[ωB97M-V//r²SCAN+rVV10] gaseous InH3 (remark: only r2SCAN+rVV10 has a lab check's verdict): dimerisation energy (per dimer, negative if bound) = -1.03 eV